Calculated properties

[r2SCAN] N on O's site with added H near the interface of amorphous HfO2 on amorphous In3GaZn2O8, 0.5 Å into the amorphous In3GaZn2O8 from interface 1 (remark: one site in one model; the glass itself may hold the carrier; the passivant doesn't stay bonded at the defect; includes a wider rearrangement of the stack; the same calculation in HSE06 missed its lab check): thermodynamic transition level ε(+6/0) relative to the valence band maximum of amorphous In₃GaZn₂O₈ = 0.39 eV